DFT results

[DFT (PBE)] wurtzite indium arsenide (10-10) (No. 186), 18.7 Å thick layer: E_vac − E_VBM = 4.81 eV [experiment: InAs (F-43m): ionisation energy 5.42 eV]